Computed values

compound; symmetry; case; theory; remark; reduction of the lattice thermal conductivity at 300 K [%]; added thermal resistivity at 300 K [m K/kW]
4H-silicon carbide; P6₃mc; La_C, La_C(h) in 4H, charge state +2, 1 unpaired e⁻, off-center relaxation, phonon scattering by free carriers omitted, N = 1×10^20 cm^-3, orientationally averaged; PBEsol (partly with r²SCAN force constants) + T-matrix and Boltzmann transport; "the same calculation in r2SCAN missed its lab check on dopants that give free carriers; the defect's scattering is probably a little low; leaves out scattering by the defect's spin or reorientation; from a small supercell, whose images affect the defect strongly; sensitive to a small gap between the defect's levels"; 77; 8.1